orthorhombic Sc3Zn3Al (Imm2, orthorhombic) by r2SCAN meta-GGA => electric field gradient Vzz at Al 2.41 ×10²¹ V/m², EFG asymmetry (Al) 0.20, modulus of the aluminum nuclear quadrupole coupling e²Qq/h 8.54 MHz, Al NQR frequency ν_NQR (highest line) 2.54 MHz
orthorhombic KLiBr2 (Cmcm, orthorhombic) by r²SCAN+rVV10 => energy above hull (E_hull) 9 meV atom⁻¹, E_coh 3.23 eV per atom, calculated density 2.99 g/cm3